At the HSE level, I substituting for Se (next to 1 Nb and 2 Zr) in a sheet of Zr2NbSe6 (1 in 18) (remark: doubtful: the cells may differ in a second way, such as a distortion that only some of them made, so their differences needn't come from the stated change) shows a near-Fermi-level density of states (DOS, window half-width ≈ 0.4 eV) of 0.319 states/eV per atom.

At the GGA-PBEsol level, a 2D sheet of NbMo2Se6 (niobium molybdenum selenide) shows a near-Fermi-level density of states (DOS, window half-width ≈ 0.4 eV) of 0.472 states/eV per atom, a spin polarization near EF of -3.76 % and a largest atomic spin magnetic moment of 0.128 μB.

According to BEEF-vdW, a neutral Pt-on-Rh antisite in YScRhPt (P4mm) (32-atom cell) has a near-Fermi-level density of states (DOS, window half-width ≈ 0.4 eV) of 0.599 states/eV per atom.

At the GGA-PBEsol level, V2Ru4GaSi (P42/mmc) shows a near-Fermi-level density of states (DOS, window half-width ≈ 0.4 eV) of 0.674 states/eV per atom, a spin polarization near EF of 5.13 %, a largest atomic spin magnetic moment of 0.138 μB and a VRu2Ga–VRu2Si mixing energy (P42/mmc endmembers as reference) of -17.19 meV atom⁻¹.

At the HSE06+D3(BJ) level, a neutral Ta self-interstitial in trigonal Hf3TaSe8 (hafnium tantalum selenide) (P-3m1, trigonal) (supercell of 36 atoms) shows a near-Fermi-level density of states (DOS, window half-width ≈ 0.4 eV) of 0.319 states/eV per atom.

According to GGA-PBEsol, a neutral Sc-on-In antisite defect (9-fold site) in hexagonal Sc3Pd2In4 intermetallic (P-6, hexagonal) (supercell of 27 atoms) has a near-Fermi-level density of states (DOS, window half-width ≈ 0.4 eV) of 0.606 states/eV per atom.

According to DFT-LDA, tetragonal ScBiSe (scandium bismuth selenide) (P4/nmm, tetragonal) has a near-Fermi-level density of states (DOS, window half-width ≈ 0.4 eV) of 0.537 states/eV per atom.

At the rVV10 level, Mn substituting for V in VTe2 (P-3m1) (1 in 9) shows a near-Fermi-level density of states (DOS, window half-width ≈ 0.4 eV) of 0.732 states/eV per atom, a spin polarization near EF of 46.63 %, a net spin magnetisation per cell of 12.7 μB and a largest atomic spin magnetic moment of 3.064 μB.

According to DFT-LDA, monoclinic Sr3Ag8In3 intermetallic (C2/m, monoclinic) has a near-Fermi-level density of states (DOS, window half-width ≈ 0.4 eV) of 0.445 states/eV per atom.

At the r²SCAN-L level, a neutral Zr vacancy (site 1 of 2) in rhombohedral Zr2GaN (zirconium gallium nitride) (R3m, rhombohedral) (supercell of 28 atoms) shows a near-Fermi-level density of states (DOS, window half-width ≈ 0.4 eV) of 0.402 states/eV per atom.

At the r²SCAN+SOC level, P-site Ge in trigonal GaBaP2O8 (P-3, trigonal) (site fraction 1/6) shows a near-Fermi-level density of states (DOS, window half-width ≈ 0.4 eV) of 0.735 states/eV per atom.

At the BEEF-vdW level, a neutral Cu vacancy in orthorhombic SnHgCu2Se2Te2 (Fmm2, orthorhombic) (supercell of 32 atoms) shows a near-Fermi-level density of states (DOS, window half-width ≈ 0.4 eV) of 0.345 states/eV per atom.

According to HISS, trigonal Si5C3 (P3m1, trigonal) has a near-Fermi-level density of states (DOS, window half-width ≈ 0.4 eV) of 0.145 states/eV per atom.

At the GGA-PBEsol level, a neutral Al vacancy in tetragonal YTaAl intermetallic (P4/nmm, tetragonal) (supercell of 24 atoms) shows a near-Fermi-level density of states (DOS, window half-width ≈ 0.4 eV) of 0.996 states/eV per atom.

At the HISS level, Nb-site vanadium (site 3 of 6) in orthorhombic HfNb6MoN8 (hafnium niobium molybdenum nitride) (Pmm2, orthorhombic) (site fraction 1/12) shows a near-Fermi-level density of states (DOS, window half-width ≈ 0.4 eV) of 0.130 states/eV per atom.

At the r²SCAN level, Sr-site La (18-fold site) in monoclinic Sr3Ag9In2 intermetallic (C2/m, monoclinic) (site fraction 1/6) shows a near-Fermi-level density of states (DOS, window half-width ≈ 0.4 eV) of 0.428 states/eV per atom.

At the r²SCAN+rVV10 level, a neutral O vacancy (site 2 of 6) in monoclinic Sc3ZrO6 (scandium zirconium oxide) (P2_1/m, monoclinic) (supercell of 40 atoms) shows a near-Fermi-level density of states (DOS, window half-width ≈ 0.4 eV) of 0.105 states/eV per atom.

According to GGA-PBEsol, Hg substituting for Al (next to 6 Al, 2 Cu, 2 Ti and 2 W) in Ti2WCuAl8 (Amm2) (1 in 24) has a near-Fermi-level density of states (DOS, window half-width ≈ 0.4 eV) of 0.431 states/eV per atom.

According to GGA-PBEsol, orthorhombic TiAuAl intermetallic (Cmcm, orthorhombic) (remark: doubtful: the average over energy may be far from the value at the Fermi level itself, and can even change the other way) has a near-Fermi-level density of states (DOS, window half-width ≈ 0.4 eV) of 0.837 states/eV per atom.

According to r²SCAN, a neutral Sb-on-In antisite in Ca3InNSb2 (Immm) (35-atom cell) has a near-Fermi-level density of states (DOS, window half-width ≈ 0.4 eV) of 0.105 states/eV per atom.

At the GGA-PBEsol level, orthorhombic Ir5In3 intermetallic (Cmmm, orthorhombic) shows a near-Fermi-level density of states (DOS, window half-width ≈ 0.4 eV) of 0.921 states/eV per atom, a Voigt–Reuss–Hill shear modulus of 83.53 GPa, an E_Hill of 223.8 GPa and a Poisson's ratio from the Hill-averaged bulk and shear moduli of 0.340.

According to BEEF-vdW, a neutral As-on-S antisite in Cu3AsS4 (P-43m) (32-atom cell) has a near-Fermi-level density of states (DOS, window half-width ≈ 0.4 eV) of 0.417 states/eV per atom.

According to GGA-PBEsol, a neutral Pd vacancy (site 5 of 5) in tetragonal La3ScPd12 intermetallic (P4/mmm, tetragonal) (supercell of 32 atoms) has a near-Fermi-level density of states (DOS, window half-width ≈ 0.4 eV) of 0.379 states/eV per atom.

According to HSE, a neutral Mg vacancy in MgRh2In (P4/mmm) (32-atom cell) has a near-Fermi-level density of states (DOS, window half-width ≈ 0.4 eV) of 0.326 states/eV per atom.